When KPbMnCl6 (C2/c) is calculated with HSE, the calculated min. direct gap is 1.68 eV and the calculated band gap with SOC is 1.67 eV.

We ran r2SCAN+U on W₂NiLa₂Ba₂O₁₂ (R-3m) and found that its electron DOS mass mde is 8.1 m₀, its effective density of states for electrons at T = 300 K is 5.8e+20 per cm³, its separation between the lowest conduction band and the next one of the same spin is 0.08 eV, its spin splitting between the conduction band edges is 0.01 eV, its mh is 2.1 m₀ and its density-of-states mass md* for holes is 5.5 m₀.

We ran r²SCAN on Cd₄Mg₂Sr (I4/mmm) and found that its unscreened Drude plasma energy is 4.91 eV, its lowest bare plasma energy over all polarisations is 4.73 eV, its lowest plasmon energy ħω_pl is 8.73 eV, its −ε1/ε2 at 633 nm is 0.78, its αs (opaque sample) is 27 % and its luminous transmittance of a 10 nm thick film is 18 %.

When Ba6PtTi5O18 (P3m1) is calculated with r²SCAN, the band-gap shift per unit pressure is -27.7 meV/GPa, the calculated hydrostatic deformation potential of the gap (dE_g/dlnV) is 3.64 eV and the hydrostatic bulk modulus is 131 GPa.

When CuIr₄La₂Ge₃ (P-4m2) is calculated with r²SCAN, the electric field gradient Vzz at La is 2.50 ×10²¹ V/m², the EFG asymmetry parameter η at the La site is 0.99, the La quadrupolar coupling magnitude is 12.5 MHz, the highest-frequency La NQR line is 2.39 MHz, the electric field gradient Vzz at Cu is -1.27 ×10²¹ V/m² and the EFG asymmetry parameter η at the Cu site is 0.00.

When Bi₂NdLi₃ (P-3m1) is calculated with r²SCAN (remark: metallic, and in good metals electrons carry most of the heat), the Pugh's ductility index (B/G) is 1.31, the speed of longitudinal sound waves is 3.46 km s⁻¹, the transverse speed of sound is 2.13 km s⁻¹, the mean acoustic wave velocity is 2.35 km s⁻¹, the ΘD is 243 K and the minimum lattice thermal conductivity κ_min is 0.52 W/(m·K).

We ran HSE on K6OI2Cl2 (C2/m) and found that its calculated band gap Eg is 3.00 eV.

When Cu2Zn3(AsO4)4 (P1) is calculated with r²SCAN, the nearest-neighbour bond length d(As–O) is 1.64 Å, the nearest-neighbour bond length d(Cu–O) is 1.79 Å and the nearest-neighbour bond length d(Zn–O) is 1.91 Å.

We ran r2SCAN+rVV10 on C₂₂H₁₂N₆NiS₄ (P-1) and found that its per-atom electron population of the occupied Ni(3d) states is 8.6, its centre of gravity of the occupied Ni 3d states with respect to the top of the valence band is -2.19 eV, its per-atom electron population of the occupied C(2p) states is 2.5, its centre of gravity of the occupied C 2p states with respect to the top of the valence band is -5.94 eV, its per-atom electron population of the occupied N(2p) states is 3.4 and its centre of gravity of the occupied N 2p states with respect to the top of the valence band is -5.15 eV.

When AlFeCrHf (F-43m) is calculated with r²SCAN, the atomic volume is 14.7 Å^3/atom.

When Sr₅P₄ (Cmce) is calculated with r2SCAN+rVV10, the elastic modulus c44 is 23.4 GPa, the elastic modulus c55 is 34.6 GPa and the elastic modulus c66 is 17.8 GPa.

We ran r²SCAN on Hg₇Rb₂ (P-3m1) and found that its per-atom electron population of the occupied Rb(4p) states is 6.0, its band center ε_4p − EF of occupied Rb states is -12.66 eV, its per-atom electron population of the occupied Hg(5d) states is 10 and its band center ε_5d − EF of occupied Hg states is -7.41 eV.

We ran r²SCAN on GaCaBa (C2/m) and found that its electric field gradient Vzz at Ba is -8.38 ×10²¹ V/m², its EFG asymmetry parameter η at the Ba site is 0.62, its Ba quadrupolar coupling magnitude is 47.8 MHz, its highest-frequency Ba NQR line is 25.4 MHz, its electric field gradient Vzz at Ca is 1.35 ×10²¹ V/m² and its EFG asymmetry parameter η at the Ca site is 0.24.

When Mg₅Al(OH)₁₃·4H₂O (P1) is calculated with HSE, the calculated band gap Eg is 4.96 eV.

We ran r2SCAN+rVV10 on LaBaTe₂ (P6₃/mmc) and found that its electric field gradient Vzz at Ba is -4.33 ×10²¹ V/m², its EFG asymmetry parameter η at the Ba site is 0.00, its Ba quadrupolar coupling magnitude is 24.7 MHz, its highest-frequency Ba NQR line is 12.3 MHz, its electric field gradient Vzz at La is 0.42 ×10²¹ V/m² and its EFG asymmetry parameter η at the La site is 0.00.

We ran r²SCAN on La4Zn2GaAl (R-3m) and found that its spectral width of the hyperbolic regime is 0.00 eV and its mean imaginary part of the interband dielectric function from 800 to 2500 nm is 40.